formula, space group, case, method, result
α-aluminium oxide, -, "molybdenum atom occupying an aluminum lattice site, q = 0, S = 3/2, approximately C3 symmetry", r2SCAN on HSE06 geometries, net spin on all the Al atoms 0.06 electrons; net spin on all the Mo atoms 2.35 electrons; net spin on all the O atoms 0.58 electrons
wurtzite aluminium nitride, P6₃mc, "zinc atom occupying an aluminum lattice site complexed with a missing nitrogen atom, net charge +1, electron spin 1/2, roughly Cs local symmetry", PBEsol on HSE06 geometries, net spin on all the Al atoms 0.58 electrons; net spin on all the N atoms 0.30 electrons; net spin on all the Zn atoms 0.12 electrons